Calculated properties

DFT-r2SCAN run on ordered RuGe0.125Si0.875 (space group P4/mmm, No. 123), neutral vacancy on the Si sublattice (site 5 of 5), 32-atom cell, from the pure elements finished: ΔEf = 1.06 eV